compound  symmetry  functional  mean interband ε2 from 800 to 2500 nm
Ti$_4$Zn$_2$CN  P-3m1  DFT (r2SCAN)  28